1. interstitial O in a stack of monoclinic HfO2(001) between TaC(001) electrodes, 3.9 Å inside the electrode from interface 2, 7.5×10¹³ per cm²: DFT-r2SCAN (remark: one site in one model) length of the shortest bond formed by the O atom, with C 1.38 angstrom, Bader charge of the O atom -1.32 e